Sr-substituted polar orthorhombic ZrO2 with Sr on 6.25% of cation sites and 3.12% of the O sites vacant to compensate it, Zr30Sr2O62 SQS supercell, one configuration, matched to the polar phase's (111) plane at 0% biaxial strain, own lowest-energy orientation
functional: r2SCAN
remark: not checked against measurements
relative energy with respect to the ferroelectric Pca2_1 film: 0.0 meV per formula unit

Zn-substituted polar orthorhombic Hf0.5Zr0.5O2 with Zn on 3.12% of cation sites and 1.56% of the O sites vacant to compensate it, Zr16Hf15ZnO63 SQS supercell, one configuration, matched to the polar phase's (001) plane at +2% biaxial strain, own lowest-energy orientation
functional: PBEsol
remark: not checked against measurements
relative energy with respect to the ferroelectric Pca2_1 film: -13.5 meV per formula unit

vacancy-compensated Er-doped Hf0.5Zr0.5O2 in the antipolar Pbca structure, 6.25% Er on cation sites, 1.56% V_O on O sites, Hf15Zr15Er2O63 SQS supercell, one configuration, matched to the polar phase's (001) plane at +2% biaxial strain, own lowest-energy orientation
functional: r²SCAN+rVV10
remark: not checked against measurements
relative energy with respect to the ferroelectric Pca2_1 film: -23.1 meV per formula unit

tetragonal (P42/nmc) ZrO2 with Lu on 6.25% of the cation sites and compensating vacancies on 1.56% of the O sites, clamped to the polar phase's (001) plane at 0% biaxial strain, in its own lowest orientation, one quasi-random Zr30Lu2O63 cell
functional: r2SCAN
remark: the same calculation in r2SCAN+rVV10 missed its lab check
relative energy with respect to the ferroelectric Pca2_1 film: 16.8 meV per formula unit

O-deficient, Al-doped monoclinic HfO2 (P21/c), 12.5% of cation sites holding Al and 3.12% of O sites empty for charge neutrality, Hf28Al4O62 SQS supercell, one configuration, matched to the polar phase's (001) plane at -2% biaxial strain, own lowest-energy orientation
functional: r²SCAN+rVV10
remark: not checked against measurements; a more distorted form of the stress-free polar phase is lower
relative energy with respect to the ferroelectric Pca2_1 film: -69.5 meV per formula unit

P21/c-Hf0.5Zr0.5O2, Hf16Zr16O64 SQS supercell, one configuration, matched to the polar phase's (101) plane at -1% biaxial strain, own lowest-energy orientation
functional: HSE06 on r²SCAN+rVV10 geometries
remark: not checked against measurements; the monoclinic phase is strongly distorted
relative energy with respect to the ferroelectric Pca2_1 film: 17.7 meV per formula unit

vacancy-compensated La-doped HfO2 in the antipolar Pbca structure, 12.5% La on cation sites, 3.12% V_O on O sites, Hf28La4O62 SQS supercell, one configuration, matched to the polar phase's (001) plane at +2% biaxial strain, own lowest-energy orientation
functional: PBEsol
remark: not checked against measurements; the polar phase is strongly distorted
relative energy with respect to the ferroelectric Pca2_1 film: -10.6 meV per formula unit

monoclinic P21/c ZrO2 doped with 6.25% Sn on the cation sites, Zr30Sn2O64 SQS supercell, one configuration, matched to the polar phase's (111) plane at 0% biaxial strain, own lowest-energy orientation
functional: r²SCAN+rVV10
remark: not checked against measurements; the monoclinic phase is strongly distorted
relative energy with respect to the ferroelectric Pca2_1 film: 31.1 meV per formula unit

vacancy-compensated Y-doped HfO2 in the antipolar Pbca structure, 6.25% Y on cation sites, 1.56% V_O on O sites, Hf30Y2O63 SQS supercell, one configuration, matched to the polar phase's (111) plane at -1% biaxial strain, own lowest-energy orientation
functional: HSE06 on r²SCAN+rVV10 geometries
remark: not checked against measurements
relative energy with respect to the ferroelectric Pca2_1 film: -10.2 meV per formula unit

vacancy-compensated Ba-doped HfO2 in the antipolar Pbca structure, 6.25% Ba on cation sites, 3.12% V_O on O sites, Hf30Ba2O62 SQS supercell, one configuration, matched to the polar phase's (001) plane at 0% biaxial strain, own lowest-energy orientation
functional: LDA
remark: not checked against measurements
relative energy with respect to the ferroelectric Pca2_1 film: -24.4 meV per formula unit

P42/nmc-phase ZrO2 with 1.56% O-site vacancies left uncompensated, in its most stable orientation for a coherent match to the (001) plane of the polar polymorph under 0% biaxial strain, Zr32O63 supercell
functional: r²SCAN+rVV10
remark: this method missed its lab check
relative energy with respect to the ferroelectric Pca2_1 film: 30.2 meV per formula unit

vacancy-compensated Sr-doped HfO2 in the antipolar Pbca structure, 6.25% Sr on cation sites, 3.12% V_O on O sites, Hf30Sr2O62 SQS supercell, one configuration, matched to the polar phase's (001) plane at 0% biaxial strain, own lowest-energy orientation
functional: HSE06 on r²SCAN+rVV10 geometries
remark: not checked against measurements
relative energy with respect to the ferroelectric Pca2_1 film: -28.0 meV per formula unit